Computed values

[RPBE//rev-vdW-DF2] CHCC(CH)CHC* → CHCCHC* + CHC* on Ru(10-15) (remark: not checked against measurements): energy change of the surface reaction, each species adsorbed on its own = -0.95 eV
[r²SCAN+rVV10//rev-vdW-DF2] Al(CH3CH(CH2)CH3)* + H* → Al* + CH3CH(CH3)CH3* on Al/Ni-terminated NiAl(110) (remark: this method puts whole depositions too far uphill): energy change of the surface reaction, each species adsorbed on its own = 0.82 eV
[optB88-vdW//rev-vdW-DF2] the reaction CuCl* + BH2* → Cu* + BH2Cl* on Cu(111) (remark: this method puts whole depositions too far uphill): energy change of the surface reaction, each species adsorbed on its own = -0.02 eV
[rev-vdW-DF2 on r²SCAN+rVV10 geometries] organosilicate glass (SiCOH) with 25% of the bridging O atoms replaced by CH2 (Si32C16O48H32 supercell), reaction Si-C + HCl → Si-Cl + H-C of one molecule with one Si-C bond, one site picked for a low-lying TS, d(Si–C) = 1.87 Å, attacked Si bound to 2 O + 2 C, leaving C to 2 H + 2 Si, ∠Si–C–X = 109°, 110°, 111° (remark: the same calculation in r2SCAN+rVV10 missed its lab check on reaction energies; the glass is a bond-switching model): ΔrE relative to the infinitely separated molecule and glass, negative if exoergic = -0.02 eV